Simulation summary

orthorhombic MgMnTeSe in #25 was studied in SCAN+rVV10, where its volume equals 28.7 Å³/atom.